formula, symmetry, functional, E_form [eV per atom]
NH4Cu(HSeO3)2Cl, P212121, r²SCAN+U, -0.84